Relaxed structures from a DFT study of these cases:
- a 2-atom Nb cluster on α-cristobalite SiO2(101) with 2.4 OSiMe3 and 2.4 OH per nm²
- a single Nb adatom on α-cristobalite SiO2(101) with 2.4 OSiMe3 and 2.4 OH per nm²
- a 3-atom Nb cluster on α-cristobalite SiO2(101) with 2.4 OSiMe3 and 2.4 OH per nm²
- a 4-atom Nb cluster on α-cristobalite SiO2(101) with 2.4 OSiMe3 and 2.4 OH per nm²
- a 5-atom Nb cluster on α-cristobalite SiO2(101) with 2.4 OSiMe3 and 2.4 OH per nm²
- a 6-atom Nb cluster on α-cristobalite SiO2(101) with 2.4 OSiMe3 and 2.4 OH per nm²

They can include metastable forms and reference structures, such as a clean host or a free molecule. Learned potentials proposed many of the starting structures, and made any amorphous part.

A slab (C12H48Nb5O64Si36, net moment 1 μB), relaxed in r2SCAN+rVV10 with the first 40 atoms held:
165
Lattice="12.8567 0 0 -2.0524 12.6918 0 0 0 30.6" pbc="T T F"
H 7.08 2.814 2
H 3.353 5.987 2
H -0.375 9.16 2
H 8.755 12.333 2
H 1.73 0.184 2.474
H 10.859 3.357 2.474
H 7.132 6.53 2.474
H 3.405 9.703 2.474
O 5.86 1.102 3.332
O 2.133 4.275 3.332
O 11.262 7.448 3.332
O 7.535 10.621 3.332
Si 6.589 2.542 3.355
Si 2.862 5.715 3.355
Si -0.866 8.888 3.355
Si 8.264 12.061 3.355
Si 2.254 0.294 3.843
O 9.266 0.518 3.774
Si 11.383 3.467 3.843
O 5.539 3.691 3.774
Si 7.656 6.64 3.843
O 1.812 6.864 3.774
Si 3.929 9.813 3.843
O 10.942 10.037 3.774
O 0 2.816 3.898
O 9.129 5.989 3.898
O 5.402 9.162 3.898
O 1.675 12.335 3.898
Si 5.232 0.017 4.345
O 2.383 1.84 4.29
Si 1.505 3.19 4.345
O 11.512 5.013 4.29
Si 10.634 6.363 4.345
O 7.785 8.186 4.29
Si 6.907 9.536 4.345
O 4.058 11.358 4.29
O 7.806 2.577 4.414
O 4.078 5.75 4.414
O 0.351 8.923 4.414
O 9.48 12.096 4.414
Si 9.109 1.721 4.838
Si 5.377 4.893 4.844
Si 1.647 8.069 4.829
Si 10.778 11.234 4.843
O 10.401 2.687 4.864
O 6.68 5.849 4.865
O 2.953 9.02 4.865
O -0.775 12.187 4.866
O 5.236 0.675 5.831
O 10.688 7.018 5.826
O 6.973 10.211 5.813
O 1.487 3.741 5.875
O 8.957 1.099 6.316
O 5.202 4.301 6.336
O 1.444 7.447 6.298
O 10.616 10.548 6.304
O 6.042 8.274 7.25
Si 6.625 9.775 7.322
O 2.173 11.503 7.311
Si 4.905 0.271 7.364
Si 1.238 3.401 7.445
O 9.768 5.172 7.387
Si 10.401 6.655 7.372
O 3.774 6.96 7.457
O 11.29 0.75 7.618
O 7.485 3.869 7.604
Si 9.758 1.187 7.718
O 0.713 1.918 7.691
Si 2.285 7.543 7.667
O 0.002 10.02 7.695
Si -1.477 10.678 7.714
Si 5.969 4.388 7.754
O 5.505 10.757 7.947
O 9.357 7.712 8
O 3.873 1.292 8.078
O 0.177 4.468 8.071
O 6.284 0.323 8.214
O 2.642 3.623 8.24
O 11.758 6.734 8.238
Si 5.186 7.272 8.182
O 2.413 9.067 8.181
O -1.361 12.184 8.229
O 9.704 2.703 8.301
Si 8.934 4.117 8.267
O 5.999 5.892 8.341
O 7.929 9.881 8.257
Si 1.486 10.393 8.267
O 8.909 0.248 8.746
Si 12.622 0.924 8.651
O 5.208 3.432 8.808
O 1.504 6.667 8.764
Si 5.447 12.131 8.797
Si 3.777 2.681 8.89
Si 0.106 5.865 8.878
Si 9.115 9.016 8.919
O 10.477 9.939 8.89
H 11.633 3.11 9.445
O 4.975 7.884 9.67
H 4.552 8.746 9.737
O 12.073 2.31 9.764
O 8.875 4.735 9.766
O 1.494 10.849 9.813
H -0.367 8.702 10.215
H 0.723 11.38 10.162
O 5.186 11.784 10.35
O 8.761 8.636 10.425
O 3.44 2.463 10.475
H 8.537 4.193 10.482
O -0.129 5.65 10.463
Nb 10.902 11.796 10.517
H 8.281 1.98 10.602
H 4.156 5.515 10.674
H 6.522 2.08 10.751
H 10.971 8.174 10.946
Nb 11.211 0.669 11.005
H 5.633 4.657 11.094
H 2.167 7.866 11.132
C -0.827 8.338 11.136
Nb 0.926 1.749 11.336
C 7.437 1.791 11.274
C 4.632 4.909 11.448
H 7.39 6.052 11.514
H 6.243 9.831 11.457
H 7.771 11.744 11.629
H 1.307 4.252 11.709
Si 0.027 6.789 11.686
Si 5.428 12.665 11.726
Si 3.673 3.376 11.866
H 5.712 8.229 11.938
Si 8.177 8.332 11.946
H -0.727 9.138 11.882
H 9.087 6.024 12.004
C 1.805 7.275 11.977
H 2.499 6.453 12.129
C 6.448 9.007 12.141
H 7.562 2.428 12.155
C 8.12 6.491 12.195
H 4.742 5.539 12.335
Nb -0.152 12.349 12.26
C 7.158 12.314 12.374
C 1.96 3.82 12.479
H 3.132 12.271 12.496
H 9.733 0.553 12.704
H 5.502 2.072 12.946
H 1.844 7.919 12.862
H 9.581 10.141 12.91
C 4.127 12.095 12.917
H 1.42 2.999 13.029
Nb 12.638 0.417 13.14
H 11.013 5.951 13.064
H 4.234 11.018 13.066
C 4.523 2.449 13.228
C -0.763 6.04 13.195
H 7.817 6.263 13.221
C 9.312 9.114 13.198
H 6.297 9.364 13.163
H 2.048 4.588 13.251
H 10.244 8.56 13.32
H 7.166 11.668 13.255
H -0.381 5.039 13.408
H 3.911 1.613 13.58
H 4.179 12.586 13.89
H 4.662 3.14 14.066
H -0.587 6.667 14.073
H 8.817 9.15 14.173

A slab (C12H48Nb5O64Si36, net moment 1 μB), relaxed in PBEsol with the first 40 atoms held:
165
Lattice="12.8567 0 0 -2.0524 12.6918 0 0 0 30.6" pbc="T T F"
H 7.08 2.814 2
H 3.353 5.987 2
H -0.375 9.16 2
H 8.755 12.333 2
H 1.73 0.184 2.474
H 10.859 3.357 2.474
H 7.132 6.53 2.474
H 3.405 9.703 2.474
O 5.86 1.102 3.332
O 2.133 4.275 3.332
O 11.262 7.448 3.332
O 7.535 10.621 3.332
Si 6.589 2.542 3.355
Si 2.862 5.715 3.355
Si -0.866 8.888 3.355
Si 8.264 12.061 3.355
Si 2.254 0.294 3.843
O 9.266 0.518 3.774
Si 11.383 3.467 3.843
O 5.539 3.691 3.774
Si 7.656 6.64 3.843
O 1.812 6.864 3.774
Si 3.929 9.813 3.843
O 10.942 10.037 3.774
O 0 2.816 3.898
O 9.129 5.989 3.898
O 5.402 9.162 3.898
O 1.675 12.335 3.898
Si 5.232 0.017 4.345
O 2.383 1.84 4.29
Si 1.505 3.19 4.345
O 11.512 5.013 4.29
Si 10.634 6.363 4.345
O 7.785 8.186 4.29
Si 6.907 9.536 4.345
O 4.058 11.358 4.29
O 7.806 2.577 4.414
O 4.078 5.75 4.414
O 0.351 8.923 4.414
O 9.48 12.096 4.414
Si 1.651 8.069 4.838
Si 9.107 1.707 4.885
O 10.404 2.686 4.879
Si 5.371 4.891 4.865
O 6.691 5.835 4.881
O 2.961 9.022 4.885
Si 10.775 11.239 4.857
O -0.762 12.179 4.878
O 1.538 3.846 5.835
O 7.021 10.172 5.833
O 5.247 0.631 5.862
O 10.706 6.944 5.863
O 1.417 7.487 6.331
O 10.549 10.611 6.339
O 8.927 1.119 6.383
O 5.086 4.37 6.379
O 5.907 8.173 7.126
Si 6.476 9.68 7.266
O 1.89 11.603 7.342
Si 4.778 0.301 7.379
Si 1.199 3.535 7.392
Si 10.296 6.625 7.39
O 0.569 2.08 7.537
O 9.687 5.12 7.49
O 11.214 0.787 7.615
O 7.322 3.965 7.598
O 3.639 7.004 7.678
Si 2.173 7.657 7.747
O 5.248 10.642 7.717
Si 5.801 4.444 7.837
O 9.195 7.733 7.839
O -0.202 9.976 7.806
Si -1.625 10.797 7.797
Si 9.651 1.098 7.875
O 0.142 4.686 7.944
O 3.781 1.414 7.984
O 2.298 9.203 8.229
O -1.341 12.337 8.177
O 2.537 3.729 8.298
Si 8.737 4.117 8.343
Si 5.109 7.334 8.272
Si 1.275 10.454 8.281
O 6.073 0.189 8.366
O 11.541 6.781 8.417
O 7.624 9.743 8.411
O 9.321 2.612 8.48
O 5.868 5.929 8.493
Si 12.506 1.185 8.649
Si 5.25 11.897 8.747
O 6.697 12.648 8.684
Si 3.632 2.721 8.942
O 5.064 3.492 8.918
H 11.961 3.619 8.879
Si -0.007 5.97 8.938
O 1.309 6.898 8.873
Si 8.955 8.953 8.876
O 10.2 10.042 8.874
O 11.823 2.789 9.394
O 5.078 8.099 9.709
H 4.902 9.061 9.733
O 1.193 11.035 9.837
O 8.64 4.585 9.91
H 8.62 5.538 10.109
O 5.099 11.242 10.227
Nb -0.693 12.481 10.288
O 3.23 2.321 10.446
O 8.851 8.347 10.362
H 0.629 10.464 10.439
O -0.166 5.604 10.51
Nb 10.208 2.164 10.662
Nb 10.096 11.252 10.892
Nb 8.019 12.572 10.902
H 2.981 6.433 10.962
H 1.31 8.531 10.95
H 5.34 0.863 11.185
Nb 12.415 1.262 11.202
H -0.452 8.512 11.261
H 7.017 1.371 11.534
H 2.607 4.789 11.519
C 0.53 8.184 11.646
C 2.456 5.857 11.74
Si 0.653 6.322 11.799
Si 4.8 11.666 11.824
C 6.196 0.699 11.854
H 0.484 3.276 11.943
H 10.374 6.247 11.913
H 2.729 10.308 11.897
Si 2.709 1.927 11.985
Si 8.791 8.195 12.021
H 6.461 9.061 12.011
H -0.048 11.936 12.08
H 8.699 5.722 12.222
H 1.722 12.362 12.246
H 6.518 7.326 12.347
C 2.764 0.086 12.379
C 9.444 6.505 12.442
H 10.906 9.566 12.37
H 7.179 10.968 12.392
H 4.132 9.365 12.46
C 3.655 10.358 12.491
H 4.989 2.83 12.629
C 7.013 8.287 12.56
H 0.692 8.674 12.62
C 1.102 2.682 12.653
H 2.943 6.076 12.705
H 8.914 0.03 12.801
C 9.877 9.523 12.802
H 9.403 10.56 12.822
C 6.414 11.684 12.772
H 5.909 0.983 12.877
H 0.475 1.886 13.141
C 3.988 2.796 13.076
H -0.746 4.822 13.238
H 3.671 3.836 13.256
C -0.174 5.754 13.377
H 2.547 0.078 13.463
H 1.328 3.387 13.471
H 9.647 6.436 13.524
H 3.383 10.571 13.537
H 6.924 8.49 13.639
H -0.87 6.52 13.752
H 6.267 11.417 13.832
H 10.033 9.309 13.874
H 4.063 2.304 14.061
H 0.58 5.581 14.162

A slab (C12H48Nb5O64Si36, net moment 1 μB), relaxed in rev-vdW-DF2 with the first 40 atoms held:
165
Lattice="12.8567 0 0 -2.0524 12.6918 0 0 0 30.6" pbc="T T F"
H 7.08 2.814 2
H 3.353 5.987 2
H -0.375 9.16 2
H 8.755 12.333 2
H 1.73 0.184 2.474
H 10.859 3.357 2.474
H 7.132 6.53 2.474
H 3.405 9.703 2.474
O 5.86 1.102 3.332
O 2.133 4.275 3.332
O 11.262 7.448 3.332
O 7.535 10.621 3.332
Si 6.589 2.542 3.355
Si 2.862 5.715 3.355
Si -0.866 8.888 3.355
Si 8.264 12.061 3.355
Si 2.254 0.294 3.843
O 9.266 0.518 3.774
Si 11.383 3.467 3.843
O 5.539 3.691 3.774
Si 7.656 6.64 3.843
O 1.812 6.864 3.774
Si 3.929 9.813 3.843
O 10.942 10.037 3.774
O 0 2.816 3.898
O 9.129 5.989 3.898
O 5.402 9.162 3.898
O 1.675 12.335 3.898
Si 5.232 0.017 4.345
O 2.383 1.84 4.29
Si 1.505 3.19 4.345
O 11.512 5.013 4.29
Si 10.634 6.363 4.345
O 7.785 8.186 4.29
Si 6.907 9.536 4.345
O 4.058 11.358 4.29
O 7.806 2.577 4.414
O 4.078 5.75 4.414
O 0.351 8.923 4.414
O 9.48 12.096 4.414
Si 1.652 8.071 4.845
Si 9.104 1.699 4.869
O 10.402 2.679 4.89
Si 5.375 4.89 4.877
O 6.692 5.842 4.893
O 2.964 9.026 4.894
Si 10.773 11.234 4.865
O -0.761 12.178 4.884
O 1.486 3.841 5.848
O 10.724 6.996 5.842
O 7.027 10.19 5.826
O 5.252 0.636 5.869
O 8.91 0.978 6.315
O 1.439 7.499 6.344
O 10.532 10.58 6.333
O 5.145 4.365 6.405
O 5.695 8.424 7.224
O 9.309 5.373 7.347
Si 10.129 6.775 7.326
Si 6.425 9.875 7.286
Si 4.727 0.398 7.39
Si 0.996 3.568 7.38
O 1.826 11.698 7.393
O 0.279 2.151 7.515
O 5.324 11.011 7.649
O 9.115 7.994 7.666
Si 9.616 1.198 7.777
Si 2.1 7.704 7.806
O -0.228 9.948 7.846
Si -1.642 10.81 7.792
O 11.115 0.637 7.852
O 3.742 1.59 7.882
O 7.231 3.842 7.946
Si 5.765 4.52 7.908
O -0.05 4.742 7.904
O 3.556 7.003 7.87
O 9.605 2.806 7.997
O -1.249 12.339 8.077
Si 8.785 4.147 8.27
Si 5.054 7.43 8.342
O 2.262 9.263 8.278
Si 1.223 10.519 8.31
O 2.281 3.741 8.378
O 5.934 6.067 8.398
O 5.963 0.339 8.465
O 11.3 6.807 8.459
O 7.558 9.929 8.453
Si 12.486 1.141 8.737
Si 8.902 9.098 8.838
Si 5.238 12.149 8.803
O 8.633 0.4 8.862
Si 3.495 2.82 8.922
Si -0.2 6.022 8.896
O 1.098 6.99 8.85
O 10.174 10.14 8.915
O 4.83 3.749 8.99
H 12.076 3.52 9.378
O 11.697 2.666 9.671
O 5.056 8.121 9.823
O 9.073 4.473 9.867
H 4.973 9.092 9.88
O 1.092 11.149 9.86
H 8.899 5.369 10.203
O 5.151 11.365 10.237
Nb 1.253 0.07 10.267
O 8.737 8.338 10.253
O 3.15 2.274 10.415
O -0.301 5.622 10.478
H 0.724 10.498 10.498
H -0.684 8.542 10.936
H 1.1 8.674 10.905
H 2.833 6.826 10.961
Nb 9.972 11.819 10.957
H 5.435 0.997 11.07
Nb 9.962 0.349 11.229
H 2.541 5.106 11.239
Nb 10.192 2.641 11.351
C 0.241 8.31 11.488
H 7.091 1.425 11.58
Nb 12.356 1.707 11.58
C 2.331 6.112 11.63
H 2.674 10.346 11.648
Si 0.489 6.454 11.723
C 6.21 0.793 11.819
H 10.206 6.175 11.834
Si 4.733 11.725 11.828
Si 8.65 8.165 11.908
H 5.392 3.331 12.04
H 6.337 9.092 12.005
Si 3.11 2.274 12.086
H 0.879 3.532 12.125
H 6.338 7.333 12.145
H 10.664 9.644 12.114
H 1.763 12.532 12.059
H 8.513 5.694 12.162
C 9.28 6.462 12.354
H 4.002 9.419 12.384
C 3.515 10.406 12.351
H 2.06 0.014 12.461
C 6.867 8.247 12.455
H 0.214 8.839 12.454
C 3.087 0.465 12.585
H 2.799 6.2 12.623
C 4.524 3.344 12.711
C 9.72 9.502 12.679
H 5.858 1.096 12.814
C 1.537 3.002 12.847
H 4.182 4.385 12.801
H 9.198 10.486 12.765
H 6.974 10.933 12.782
C 6.203 11.681 13.004
H 6.686 12.684 13.129
H -0.741 4.919 13.29
H 0.96 2.216 13.386
C -0.264 5.91 13.352
H 9.485 6.408 13.436
H 3.114 10.617 13.355
H 1.772 3.759 13.613
H 6.8 8.335 13.552
H 3.27 0.363 13.67
H 4.859 3.021 13.71
H -1.03 6.627 13.68
H 10.024 9.25 13.709
H 5.82 11.447 14.014
H 0.509 5.874 14.136

A slab (C12H48Nb5O64Si36, net moment 1 μB), relaxed in PBEsol with the first 40 atoms held:
165
Lattice="12.8567 0 0 -2.0524 12.6918 0 0 0 30.6" pbc="T T F"
H 7.08 2.814 2
H 3.353 5.987 2
H -0.375 9.16 2
H 8.755 12.333 2
H 1.73 0.184 2.474
H 10.859 3.357 2.474
H 7.132 6.53 2.474
H 3.405 9.703 2.474
O 5.86 1.102 3.332
O 2.133 4.275 3.332
O 11.262 7.448 3.332
O 7.535 10.621 3.332
Si 6.589 2.542 3.355
Si 2.862 5.715 3.355
Si -0.866 8.888 3.355
Si 8.264 12.061 3.355
Si 2.254 0.294 3.843
O 9.266 0.518 3.774
Si 11.383 3.467 3.843
O 5.539 3.691 3.774
Si 7.656 6.64 3.843
O 1.812 6.864 3.774
Si 3.929 9.813 3.843
O 10.942 10.037 3.774
O 0 2.816 3.898
O 9.129 5.989 3.898
O 5.402 9.162 3.898
O 1.675 12.335 3.898
Si 5.232 0.017 4.345
O 2.383 1.84 4.29
Si 1.505 3.19 4.345
O 11.512 5.013 4.29
Si 10.634 6.363 4.345
O 7.785 8.186 4.29
Si 6.907 9.536 4.345
O 4.058 11.358 4.29
O 7.806 2.577 4.414
O 4.078 5.75 4.414
O 0.351 8.923 4.414
O 9.48 12.096 4.414
Si 1.649 8.069 4.839
Si 9.111 1.72 4.851
O 10.408 2.689 4.882
Si 5.379 4.891 4.858
O 6.686 5.85 4.883
O 2.96 9.021 4.882
Si 10.78 11.232 4.854
O -0.769 12.189 4.883
O 5.247 0.669 5.843
O 10.696 6.998 5.843
O 6.979 10.193 5.832
O 1.473 3.745 5.883
O 8.954 1.108 6.341
O 1.422 7.457 6.317
O 10.612 10.548 6.324
O 5.195 4.304 6.36
O 6.06 8.269 7.319
O 2.179 11.495 7.331
Si 4.91 0.27 7.383
Si 10.411 6.667 7.403
O 3.772 6.967 7.432
Si 6.634 9.778 7.359
Si 1.234 3.414 7.463
O 9.758 5.19 7.468
O 11.299 0.757 7.633
O 7.477 3.871 7.635
Si 9.763 1.201 7.748
O 0.714 1.927 7.725
Si 2.283 7.551 7.683
O 0.008 10.003 7.706
Si -1.467 10.68 7.736
Si 5.954 4.39 7.792
O 9.368 7.748 8.003
O 5.506 10.771 7.969
O 3.861 1.295 8.081
O 0.165 4.474 8.11
O 2.65 3.649 8.244
Si 5.158 7.272 8.223
O 2.427 9.07 8.23
O 6.28 0.334 8.258
O 9.718 2.719 8.348
Si 8.916 4.123 8.333
O -1.089 6.758 8.282
O 7.935 9.907 8.312
Si 1.483 10.399 8.307
O -1.336 12.192 8.255
O 5.975 5.891 8.404
Si 12.626 0.924 8.682
O 8.914 0.265 8.79
O 1.524 6.667 8.799
Si 5.45 12.138 8.841
Si 3.762 2.68 8.912
O 5.205 3.427 8.862
Si 0.114 5.876 8.927
O 10.495 9.961 8.944
Si 9.127 9.028 8.963
H 11.628 3.126 9.526
O 4.87 7.87 9.713
H 4.367 8.704 9.733
O 12.067 2.304 9.828
O 8.818 4.702 9.854
O 1.474 10.863 9.853
H 0.663 11.371 10.207
H -0.249 8.734 10.298
O 5.204 11.784 10.402
O 3.382 2.44 10.491
H 8.495 4.094 10.54
O -0.113 5.652 10.52
O 8.804 8.606 10.47
Nb 10.899 11.814 10.516
H 8.405 1.994 10.774
H 6.623 2.066 10.904
H 4.194 5.481 10.909
Nb 11.18 0.687 11.022
H 11.053 8.25 11.023
H 2.331 7.604 11.184
C -0.73 8.371 11.22
Nb 0.907 1.788 11.334
H 5.65 4.526 11.261
C 7.544 1.765 11.43
H 7.941 11.683 11.534
C 4.65 4.793 11.637
H 6.306 9.852 11.661
H 1.296 4.242 11.813
H 7.496 5.999 11.775
Si 0.069 6.787 11.762
H 5.808 8.159 11.776
Si 5.558 12.619 11.796
Si 3.636 3.263 11.948
Si 8.257 8.329 12.023
H -0.604 9.17 11.977
H 9.253 6.042 12.056
C 1.865 7.177 12.085
C 6.496 8.909 12.194
Nb -0.191 12.377 12.234
C 8.294 6.495 12.348
C 7.322 12.232 12.326
H 7.65 2.36 12.352
H 2.473 6.32 12.406
C 1.919 3.71 12.562
H 4.782 5.346 12.583
H 9.929 0.453 12.739
H 3.318 12.109 12.719
H 9.675 10.226 12.827
H 5.422 1.808 12.914
H 1.911 7.944 12.877
Nb 12.594 0.462 13.114
H 1.308 2.865 13.061
H 11.022 5.979 13.147
C 4.357 12.006 13.074
C 4.456 2.213 13.241
C 9.379 9.226 13.216
H 7.351 11.52 13.167
C -0.744 6.054 13.272
H 6.253 9.053 13.26
H 4.543 10.934 13.251
H 2.016 4.407 13.411
H 8.124 6.305 13.421
H 10.309 8.669 13.406
H 3.794 1.373 13.527
H -0.366 5.044 13.493
H 4.451 12.537 14.034
H 4.632 2.832 14.138
H -0.549 6.693 14.149
H 8.868 9.369 14.183

A slab (C12H48Nb5O64Si36, net moment 1 μB), relaxed in rev-vdW-DF2 with the first 40 atoms held:
165
Lattice="12.8567 0 0 -2.0524 12.6918 0 0 0 30.6" pbc="T T F"
H 7.08 2.814 2
H 3.353 5.987 2
H -0.375 9.16 2
H 8.755 12.333 2
H 1.73 0.184 2.474
H 10.859 3.357 2.474
H 7.132 6.53 2.474
H 3.405 9.703 2.474
O 5.86 1.102 3.332
O 2.133 4.275 3.332
O 11.262 7.448 3.332
O 7.535 10.621 3.332
Si 6.589 2.542 3.355
Si 2.862 5.715 3.355
Si -0.866 8.888 3.355
Si 8.264 12.061 3.355
Si 2.254 0.294 3.843
O 9.266 0.518 3.774
Si 11.383 3.467 3.843
O 5.539 3.691 3.774
Si 7.656 6.64 3.843
O 1.812 6.864 3.774
Si 3.929 9.813 3.843
O 10.942 10.037 3.774
O 0 2.816 3.898
O 9.129 5.989 3.898
O 5.402 9.162 3.898
O 1.675 12.335 3.898
Si 5.232 0.017 4.345
O 2.383 1.84 4.29
Si 1.505 3.19 4.345
O 11.512 5.013 4.29
Si 10.634 6.363 4.345
O 7.785 8.186 4.29
Si 6.907 9.536 4.345
O 4.058 11.358 4.29
O 7.806 2.577 4.414
O 4.078 5.75 4.414
O 0.351 8.923 4.414
O 9.48 12.096 4.414
Si 1.648 8.065 4.846
Si 9.11 1.716 4.856
O 10.41 2.687 4.891
Si 5.378 4.889 4.863
O 6.688 5.849 4.892
O 2.961 9.02 4.891
Si 10.778 11.23 4.862
O -0.767 12.188 4.893
O 5.23 0.684 5.842
O 10.695 7.027 5.836
O 6.982 10.214 5.825
O 1.478 3.743 5.89
O 8.941 1.082 6.338
O 1.423 7.429 6.318
O 10.602 10.537 6.331
O 5.188 4.287 6.362
O 6.012 8.267 7.25
Si 6.594 9.778 7.336
O 2.133 11.502 7.313
Si 4.869 0.28 7.38
O 9.739 5.166 7.377
Si 10.37 6.661 7.384
Si 1.208 3.407 7.469
O 3.756 6.909 7.488
O 7.473 3.821 7.648
O 11.282 0.7 7.654
O 0.691 1.91 7.72
Si 2.271 7.527 7.696
O -0.011 9.965 7.742
Si 9.749 1.167 7.75
Si 5.958 4.373 7.793
Si -1.488 10.653 7.754
O 5.448 10.767 7.932
O 9.295 7.717 7.99
O 3.817 1.303 8.089
O 0.124 4.473 8.092
Si 5.173 7.26 8.211
O 2.437 9.062 8.202
O 6.239 0.345 8.263
O 9.729 2.696 8.332
O 2.605 3.653 8.294
Si 8.935 4.106 8.295
O 11.708 6.753 8.3
O 7.873 9.896 8.324
Si 1.48 10.382 8.3
O -1.335 12.162 8.287
O 6.017 5.888 8.38
Si 12.616 0.902 8.699
O 8.879 0.244 8.793
O 1.472 6.677 8.815
Si 5.405 12.125 8.826
Si 3.739 2.686 8.937
O 5.185 3.432 8.867
Si 0.066 5.868 8.928
O 10.444 9.928 8.939
Si 9.068 9.002 8.959
H 11.647 3.135 9.558
O 4.956 7.888 9.703
O 12.077 2.306 9.848
O 8.896 4.745 9.799
H 4.491 8.742 9.752
O 1.514 10.842 9.854
H 0.742 11.378 10.223
H -0.36 8.715 10.278
O 5.146 11.742 10.382
O 3.401 2.448 10.532
H 8.582 4.187 10.529
O -0.156 5.637 10.525
O 8.73 8.584 10.469
Nb 10.871 11.781 10.575
H 8.253 1.976 10.677
H 6.476 2.054 10.787
H 4.139 5.521 10.79
H 10.958 8.198 11.006
Nb 11.173 0.682 11.064
H 5.625 4.637 11.185
H 2.195 7.813 11.195
C -0.832 8.352 11.203
C 7.389 1.767 11.331
Nb 0.911 1.735 11.407
H 6.188 9.77 11.541
C 4.62 4.891 11.552
H 7.412 5.973 11.634
H 7.763 11.728 11.628
H 1.274 4.242 11.797
Si 0.011 6.79 11.759
Si 5.397 12.63 11.772
Si 3.648 3.349 11.951
H 5.682 8.135 11.98
Si 8.157 8.292 12.013
H -0.724 9.153 11.958
H 9.129 5.992 12.115
C 1.796 7.273 12.067
H 7.489 2.399 12.229
C 6.406 8.928 12.211
H 2.479 6.449 12.296
C 8.146 6.446 12.302
Nb -0.201 12.321 12.328
C 7.146 12.283 12.397
H 4.739 5.502 12.462
C 1.928 3.795 12.569
H 3.103 12.199 12.592
H 9.713 0.53 12.75
H 1.81 7.974 12.919
H 9.561 10.159 12.902
H 5.476 2.028 13.046
C 4.118 12.027 12.986
H 1.378 2.966 13.117
H 10.984 5.944 13.146
H 4.24 10.941 13.12
Nb 12.579 0.416 13.201
C 9.288 9.141 13.242
H 6.241 9.258 13.25
C 4.488 2.408 13.323
C -0.787 6.047 13.28
H 7.851 6.239 13.344
H 7.163 11.615 13.27
H 2.024 4.557 13.358
H 10.224 8.588 13.403
H -0.39 5.049 13.516
H 3.869 1.57 13.679
H 4.196 12.511 13.97
H 4.624 3.112 14.162
H -0.617 6.699 14.152
H 8.779 9.229 14.215
